First-principles data

A surface Co atom (bonded to 7 Si, and to Cl of the adsorbate; 0.5 Å below the adsorbate-free surface's top heavy atom) beside reacted InCl3 (split into Cl2In (on Co and Si) and Cl (on Co and Si)) on clean CoSi₂(111) surface with Si–Co–Si trilayer termination (coverage 0.91 per nm²) was studied in RPBE ΔSCF on r2SCAN+rVV10 geometries (remark: its lab check passed, but had no case like this; other products may be lower), where its binding energy offset of the cobalt 2p3/2 photoemission peak from the substrate's own peak equals -0.25 eV. A surface Co atom (bonded to 9 Co, and to C and N of the adsorbate; level with the adsorbate-free surface's top heavy atom) beside the adsorbed product of the step aniline → NHPh* + H* (aniline dissociates at a bond to H) on pristine cobalt (0001) substrate (coverage 1.19 per nm²) was studied in RPBE ΔSCF on r2SCAN+rVV10 geometries (remark: its lab check passed, but had no case like this; the product may have lower forms; about the mean of a spin-split line), where its binding energy offset of the cobalt 2p3/2 photoemission peak from the substrate's own peak equals -0.17 eV.